BiRuO4 in P21/c | HSE06 hybrid DFT | calculated bandgap: 1.37 eV
CoWO3F2 in Cmcm | HSE06 hybrid DFT | calculated bandgap: 3.96 eV
Li2TlAgCl6 in R3 | HSE06 hybrid DFT | calculated bandgap: 2.26 eV
Ni9Zn2Sn in P4/mmm | HSE06 hybrid DFT | calculated bandgap: 0.00 eV
RbNdW2O8 in C2/c | HSE06 hybrid DFT (remark: 4f levels left out) | calculated bandgap: 5.30 eV
C2H10N2Nd2O16S4 in P-1 | r2SCAN+rVV10 (remark: 4f levels left out) | calculated bandgap: 6.41 eV
Tl3CuMn2Cl8 in P-3m1 | HSE06 hybrid DFT | calculated bandgap: 3.58 eV
Ta3AsTe3 in P63/m | HSE06 hybrid DFT | calculated bandgap: 0.00 eV